Crystal & System & Functional & Remark & Result \\
\hline
interstitial O near the interface of SiO2 on the polar faces of 4H-SiC & 7.2 Å into the 4H-SiC from interface 1, the Si face, (0001), of 4H-SiC against SiO2, bonded to 1 C + 2 Si at charge +2, bonded to 4 Si at charge -2 & HSE06 & one site in one model; a metastable level; this method missed its lab check & E$_t$ − E$_v$ (-1/-2), 4H-SiC 0.91 eV; -1/-2 ionization level below the CBM of 4H-SiC 2.23 eV; ε(-1/-2) − E$_{VBM}$, a-SiO$_2$ 2.97 eV; E$_{CBM}$(a-SiO$_2$) − ε(-1/-2) 4.50 eV \\
silicon substituted for carbon near the interface of Al$_2$O$_3$ with the (0001) face of 4H-SiC & 3.2 Å into the 4H-SiC from interface 2, the C face, (000-1), of 4H-SiC against Al2O3, at a site bonded to 4 Si & TASK & one site in one model; a metastable level in HSE06; the same calculation in HSE06 missed its lab check & E$_t$ − E$_v$ (0/-1), 4H-SiC 2.32 eV; E$_t$ − E$_v$ (-1/-2), 4H-SiC 1.67 eV \\